Calculated properties

Q: What does r²SCAN+rVV10 give for the reaction AsH3(g) + H* → AsH2* + H2(g) (exchange with a surface group; the two bonds swap partners) at a surface Si atom on H-covered Si(110) (1.25 nm² slab cell)?
A: The ΔZPE‡ (transition state minus adsorbed state) is -0.07 eV, the ΔE<sub>ZPE</sub> of the TS with respect to the separated reactants is -0.04 eV, the zero-point correction to E<sub>ads</sub> before reaction is 0.03 eV and the change in zero-point energy from the separated reactants to the separated products is -0.09 eV.

Task: estimate the r2SCAN meta-GGA result for an In atom (bonded to 5 O at 2.05 to 2.31 Å) in amorphous In-Ga-Zn oxide (In:Ga:Zn = 4:1:1) (defect-free, quenched sample 1) (remark: such values missed their lab check, which had only other elements; a learned potential made the glass).
Answer: C_Q(¹¹⁵In) 229 MHz and quadrupolar asymmetry parameter η<sub>Q</sub> 0.69

Task: estimate the transition-state theory on r²SCAN+rVV10 result for NH3 adsorbed on a full inhibitor layer of aniline (bound by aniline → C6H6N* + ½ H2; 1.9 per nm²) on clean Ru(0001) surface (surface cell area 1.57 nm², p = 10 Pa) (remark: this method missed its lab check on layers' densities and losses).
Answer: log10 of the fractional coverage of physisorbed or chemisorbed intact molecules in equilibrium with the gas at 250 °C, not counting reactions -3.9

Task: estimate the r2SCAN meta-GGA result for a Si dangling bond (backed by three Si, a model of the Pb1 centre) with B in place of the Si near the interface of Si<sub>4</sub>O<sub>5</sub>N<sub>2</sub> layer on Si(001) (1.1 angstroms inside the silicon from interface 2) (remark: one site in one model; shallow levels aren't counted).
Answer: equilibrium charge state for any Fermi level position in the Si gap 0.00 e

Q: What does r²SCAN+rVV10//rev-vdW-DF2 give for CH<sub>2</sub>N(a) → CH<sub>2</sub>(a) + N(a) on the Si-terminated (10-12) face of TaSi<sub>2</sub> (remark: the same calculation in rev-vdW-DF2 missed its lab check; the surface itself rearranges)?
A: The activation barrier relative to the adsorbed reactant is 0.91 eV.

Task: estimate the r²SCAN+rVV10 result for Si(NMe2)4 adsorbed on bare Cu(111) (coverage 1.14 per nm², intact).
Answer: Q<sub>Bader</sub>(adsorbate), net 0.01 e and Φ(with adsorbate) − Φ(without adsorbate) -1.10 eV

Q: What does rev-vdW-DF2 on r²SCAN+rVV10 geometries give for one HCl molecule in fluorosilicate glass (SiOF) with 7% F (modelled as Si36F8O68) (at one cell's lowest site, centred 3.09 Å from the nearest atom of the undisturbed glass, closest contact H to O 2.14 Å) (remark: not checked against measurements; the glass is a bond-switching model)?
A: The gas insertion energy E<sub>ins</sub> (w.r.t. the free gas, negative for binding) is -0.33 eV.

Task: estimate the r²SCAN-D4//ωB97X-D3(BJ) result for the gas-phase dissociation SiMeBr3 → SiBr3 + CH3 (remark: not checked against measurements).
Answer: bond dissociation energy at 0 K 3.50 eV

Task: estimate the ωB97X-D3(BJ) result for gaseous GeCl(NH2)2⁺ (singlet, cation of: diamidochlorogermanium).
Answer: Ge–Cl interatomic distance 2.052 Å, centre-to-ligand Ge–N distance 1.735 Å, Cl-Ge-N bond angle 118 ° and N–Ge–N angle 123 °

Task: estimate the collision-limit rate theory on PW6B95-D3(BJ)//ωB97X-D3(BJ) result for Al(CH<sub>3</sub>)<sub>2</sub>Cl + AlH<sub>3</sub> → AlH(CH<sub>3</sub>)<sub>2</sub> + AlH<sub>2</sub>Cl (gas-phase ligand exchange) (remark: not checked against measurements; no saddle was found, and the real rate may be far lower; the pair may be trapped as a complex).
Answer: log10 rate constant (upper bound, cm3 molecule-1 s-1, 100 °C, high-P limit) -10.0, log10 rate constant (upper bound, cm3 molecule-1 s-1, 200 °C, high-P limit) -9.8, log10 rate constant (upper bound, cm3 molecule-1 s-1, 300 °C, high-P limit) -9.6 and log10 rate constant (upper bound, cm3 molecule-1 s-1, 400 °C, high-P limit) -9.5

Task: estimate the RPBE ΔSCF on r²SCAN+rVV10 geometries result for an O atom (bonded to C) of intact adsorbed tricarbonyl(2,3-dimethylbutadiene)ruthenium on Mo(110) with one threefold-site O atom per two top-layer Mo atoms (2×1 periodicity) (0.89 nm⁻² coverage) (remark: not checked against measurements; at best metastable, as a reacted form is lower).
Answer: O 1s binding energy shift vs. C-bonded O in gaseous Ru(dmbd)(CO)<sub>3</sub> after adding the work function of the surface without the adsorbate -1.33 eV

Q: What does optB88-vdW//r²SCAN+rVV10 give for the reaction MoO2Cl2 → MoO2Cl* + Cl* at a full inhibitor layer of 3-hexyne (bound by hexyne → C6H9* + ½ H2; 3.0 per nm²) on clean Pt(111) surface (lateral cell area: 1.67 nm²) (remark: not checked against measurements; an unconfirmed saddle)?
A: The transition-state energy referenced to the reactants at infinite separation is 1.48 eV, the transition-state energy relative to the adsorbed state is 2.31 eV and the inhibitor-induced shift in transition-state energy (inhibited minus uninhibited surface, each at its best site) is 2.58 eV.

Q: What does scalar-relativistic LDA give for the B–Fe pair (neutral atoms, isolated) (zero of energy at infinitely separated atoms, lowest electronic state obtained) (remark: not checked against measurements)?
A: The energy relative to the separated atoms at R = 0.35 Å is 752.2 eV, the energy relative to the separated atoms at R = 0.4 Å is 535.1 eV, the energy relative to the separated atoms at R = 0.45 Å is 390.8 eV, the energy relative to the separated atoms at R = 0.5 Å is 287.9 eV, the energy relative to the separated atoms at R = 0.6 Å is 154.8 eV and the energy relative to the separated atoms at R = 0.7 Å is 82.78 eV.

Task: estimate the TASK on r²SCAN geometries result for β-Ga<sub>2</sub>O<sub>3</sub> (C2/m) with 4.17% Si occupancy of the Ga sublattice (N_Si = 1.6×10²¹ cm⁻³) (charge-neutral periodic doping, site bonded to 4 oxygen atoms, cell fixed to the undoped r2SCAN lattice, dopant site symmetry m, no spin-orbit interaction) (remark: not checked against measurements).
Answer: penetration of the Fermi level into the rigid conduction band of the undoped host filled with as many electrons 1.279 eV and g(E<sub>F</sub>) of the undoped host in the rigid-band model at equal electron concentration 2.4e+21 per eV per cm³

Task: estimate the HSE06 on r²SCAN+rVV10 geometries result for monoclinic (P21/c) Hf0.5Zr0.5O2 with La on 12.5% of the cation sites, Ge on 6.25% of the cation sites and compensating vacancies on 3.12% of the O sites (stress-free, one quasi-random Hf13Zr13La4Ge2O62 cell) (remark: not checked against measurements).
Answer: computed bandgap energy (counting any defect levels) 5.0 eV

Task: estimate the HSE06 hybrid DFT result for oxygen vacancy with incorporated hydrogen near the interface between amorphous Al<sub>2</sub>O<sub>3</sub> and the amorphous InGaZnO<sub>4</sub> beneath it (2.0 Å into the a-Al<sub>2</sub>O<sub>3</sub> from interface 1) (remark: one site in one model; one charge is only metastable; the passivant doesn't stay bonded at the defect; includes a wider rearrangement of the stack; its depth differs with its charge; this method missed its lab check).
Answer: thermodynamic charge-state transition energy (+3/+2) measured from the valence band top of amorphous InGaZnO<sub>4</sub> 4.72 eV and thermodynamic charge-state transition energy (+3/+1) measured from the valence band top of amorphous InGaZnO<sub>4</sub> 3.30 eV

Task: estimate the RPBE on r²SCAN geometries result for interstitial aluminum (Al<sub>i</sub>) diffusion in cubic NTi in Fm-3m (remark: not checked against measurements).
Answer: activation energy for migration in three dimensions 1.75 eV and dissolution energy of Al at the rate-limiting saddle point (reference: bulk aluminum) 9.43 eV

Q: What does DD-PBE0 on HSE06 geometries give for the hydrogen-nitrogen pair (H<sub>i</sub>–N<sub>O</sub>) in sinoite (N<sub>2</sub>OSi<sub>2</sub>) (spin-1/2 center with charge +1, near-Cs symmetry)?
A: The sum of H atomic spin populations is 0.03 electrons, the sum of N atomic spin populations is 0.98 electrons, the sum of O atomic spin populations is 0.02 electrons and the sum of Si atomic spin populations is -0.03 electrons.

Q: What does scalar-relativistic r²SCAN give for the Be–Os pair (neutral atoms, isolated) (lowest state identified, atoms colliding head-on, vs. initial relative kinetic energy) (remark: not checked against measurements)?
A: The minimum approach distance at an energy of 300 eV is 0.581 Å, the minimum approach distance at an energy of 1000 eV is 0.3892 Å and the minimum approach distance at an energy of 3000 eV is 0.2493 Å.

Task: estimate the r²SCAN+rVV10 result for the etch reaction GaF3(s) + 3 HCOOH(g) → Ga(HCOO)3(g) + 3 HF(g) of bulk crystalline GaF<sub>3</sub> in R-3c.
Answer: total reaction energy per atom removed 2.20 eV

Task: estimate the PBEsol ΔSCF on r²SCAN+rVV10 geometries result for an N atom (in C6H18HfN3; bonded to 2 C and Hf, and to Hf of the surface; one of 2 alike) of the adsorbed product of the step Hf(NMe2)4 → Hf(NMe2)3* + NMe2* on clean (-111)-oriented monoclinic HfO<sub>2</sub> surface (0.76 nm⁻² coverage) (remark: not checked against measurements; the product may have lower forms).
Answer: N 1s CLS vs. the N site with one Hf and 2 C as bonded neighbours in gas-phase TDMAHf 0.30 eV

Task: estimate the r²SCAN+rVV10 result for a surface Ni atom (bonded to 4 Si; level with the surface's top heavy atom; one of 4 alike) of pristine (010) facet of Pnma NiSi (smallest lattice constant b) (remark: the thin slab distorts; the surface is metastable, as it has a lower form).
Answer: shortest Ni–Si bond 2.19 Å and d<sub>max</sub>(Ni–Si) 2.33 Å

Task: estimate the r²SCAN+rVV10 result for polar orthorhombic (Pca21) Hf0.5Zr0.5O2 with Sc on 6.25% of the cation sites and compensating vacancies on 1.56% of the O sites ((111) film at -3% biaxial strain, one quasi-random Hf15Zr15Sc2O63 cell) (remark: not checked against measurements).
Answer: tr(ε^S)/3 (static, relative) 21.8, static dielectric constant normal to the film at fixed strain 22.8, orientationally averaged ε<sub>∞</sub> 4.87, ε<sub>a</sub> at fixed strain (static, long axis) 18.6, static dielectric constant along b at fixed strain 22.0 and static dielectric tensor component ε<sub>33</sub> at fixed strain, with 3 along the polar axis c 24.9

Task: estimate the transition-state theory with Eckart tunneling on ωB97M-V//ωB97X-D3(BJ) result for the gas-phase abstraction Ni(tmeda)Cl2 + H → Ni(CH3N(CH2)CH2CH2N(CH3)CH3)Cl2 + H2 (tmeda: tetramethylethylenediamine) (remark: not checked against measurements; spin-contaminated).
Answer: log10(k<sub>∞</sub>/cm³ molecule⁻¹ s⁻¹) at 100 °C -19.8, log10(k<sub>∞</sub>/cm³ molecule⁻¹ s⁻¹) at 200 °C -18.2, log10(k<sub>∞</sub>/cm³ molecule⁻¹ s⁻¹) at 300 °C -17.1 and log10(k<sub>∞</sub>/cm³ molecule⁻¹ s⁻¹) at 400 °C -16.3